PbC2O4 (P-1): calculated and measured properties

Formation energy
- calculated, DFT-LDA: -1.35 eV/atom
- calculated, rev-vdW-DF2: -1.325 eV/atom
- calculated, r²SCAN+rVV10: -1.32 eV/atom
- expt.: -851.4 kJ/mol, or -1.261 eV/atom (formation enthalpy, 298 K)